Computed values

wurtzite aluminum nitride, complex of Zr on the Al site and Si on the Al site, charge +1, spin 1/2, about C1 symmetry, nucleus: N with 1 Si at 1.73 Å, 2 Al at 1.91 to 1.92 Å and 1 Zr at 2.16 Å, 2.16 Å from the atom with the most spin by r²SCAN on HSE06 geometries (remark: in a test radical the isotropic part was over 25% off the all-electron value) => isotropic part of the nitrogen-14 hyperfine tensor 5.56 MHz, dipolar hyperfine coupling T of ¹⁴N (A∥ = A_iso + 2T) 1.31 MHz